According to DFT (PBEsol), a (11-20) slab of AlB2-type titanium diboride in #191 (d_slab = 9.1 Å) has a specific surface energy of 4.4 J/m^2.

At the DFT (PBEsol) level, a (1 1 0) slab of Re2AlB2 in #65 (d_slab = 8.8 Å) shows a specific surface energy of 3.1 J/m^2.